DFT results

With PBEsol, we obtain for cubic In4Mn (space group Im-3m, no. 229) a near-Fermi-level density of states (DOS, window half-width ≈ 0.4 eV) of 0.358 states/eV per atom, a maximum zone-centre vibrational frequency of the computational cell of 262.9 cm^-1 and a maximum local spin moment of 2.022 Bohr magnetons. With PBEsol, we obtain for NbZr3 (space group Pmm2) a computed energy band gap of 0.00 eV. Calculations on monoclinic ZnNaCsO2 (space group C2/c, no. 15) with r2SCAN yield a unit cell dimension a of 6.508 Å, a cell parameter along the b axis of 10.36 Å, a length of lattice vector c of 5.612 Å, a ρ_calc of 5.088 g/cc, a mean nearest-neighbour (NN) spacing of 2.265 Å and an angle β between the conventional lattice vectors a and c of 119.1 °. With HSE06, we obtain for Sc2RuIn (space group P4/mmm) (at 1 GPa) a lowest zone-center optical phonon frequency (negative if imaginary) of 119.6 cm^-1. Calculations on tetragonal NbZr2LaO8 (space group I-4, no. 82) with mBEEF (remark: doubtful: it includes the strain energy of another functional's geometry) yield a ΔEf of -3.54 eV atom⁻¹. With vdW-DF3-opt2, we obtain for orthorhombic AlIn2Sb3 (space group Imm2, no. 44) a volume of 33.3 Å3/atom. Calculations on tetragonal TiZrBa2N4 (space group P4mm, no. 99) with r2SCAN (remark: doubtful) yield a static dielectric constant of 30.2. Calculations on rhombohedral AgMgCl3 (space group R-3, no. 148) (biaxial ε∥ = +4.5%, (0001) plane) with PBEsol+D3(BJ) yield a computed direct gap Eg,dir of 3.158 eV. With PET-OMat-S (machine-learned potential), we obtain for MgV2Rh3 (space group P4/mmm) a Hill-averaged shear modulus GH of 70.48 GPa, a Young's modulus (Voigt–Reuss–Hill average) of 183.1 GPa, an elastic stiffness constant C11 of 250.8 GPa, an elastic stiffness constant C12 of 86.78 GPa, an elastic stiffness constant C13 of 120.7 GPa and an elastic stiffness constant C33 of 210.4 GPa. Calculations on rhombohedral InHfTe2 (space group R-3m, no. 166) with PBEsol yield an elastic stiffness constant C44 of -0.29 GPa, a ħω_p (directional average) of 4.487 eV, an intraband plasma energy for polarisation parallel to the basal plane of 5.062 eV, an intraband plasma energy for polarisation parallel to the c axis of 3.026 eV, a (ρλ)_avg over directions of 16.25 10⁻¹⁶ Ω m² and an in-plane ρλ product of 12.99 10⁻¹⁶ Ω m². With PBEsol, we obtain for monoclinic KC2N2Br (space group C2/m, no. 12) a volume of 24.4 Å3/atom. Calculations on tetragonal AuCuVNb2 (space group I4mm, no. 107) with optB88-vdW (remark: doubtful: it includes the strain energy of another functional's geometry) yield an alloy formation enthalpy from the I4/mmm parent compounds Nb2VAu2 and Nb2VCu2 of -19.61 meV/atom. Calculations on Mg2CaBN3 (space group P63/mmc) (-1% biaxial strain in the (0001) plane) with LAK yield an energy relative to the unstrained structure of 1.819 meV/atom and an average in-plane normal stress (+ tensile, − compressive) of -2.011 GPa. With r2SCAN, we obtain for monoclinic NiCo3Rh2 (space group C2/m, no. 12) a min. Rh–1NN distance of 2.529 Å and a distance from rhodium to the furthest atom in its first coordination sphere of 2.677 Å. With r2SCAN, we obtain for PbCd4TeSe4 (space group Cm) an average electron effective mass of 0.44 m₀. Calculations on tetragonal CaRbCsCl4 (space group I4mm, no. 107) with PET-OMat-S (machine-learned potential) yield an elastic stiffness constant C44 of 3.75 GPa, a polycrystalline Poisson's ratio ν (Hill average) of 0.319, a longitudinal sound speed in the polycrystalline material of 3.207 km/s, a vt (polycrystal) of 1.652 km/s and a Debye characteristic temperature from elastic data of 167.1 K.